LAK on r²SCAN geometries predicts that an O atom (bonded to 1 In, 1 Ga and 1 Zn; 2.52 Å from the defect) at interstitial H (charge +1; as a hydroxyl; nearest metals Ga at 2.3 Å, Zn at 2.5 Å, Zn at 2.5 Å, In at 2.6 Å and Zn at 2.7 Å) in amorphous InGaZnO4 (remark: such values missed their lab check; a learned potential made the glass) has a nuclear quadrupole coupling constant C_Q of ¹⁷O of 4.91 MHz.